DFT-PBE predicts that a monoclinic ordered Pt₂Ge₀.₅Si₀.₅(100) slab (space group C2/m, No. 12) (t_film = 10.0 Å) has an electron work function of 4.78 eV.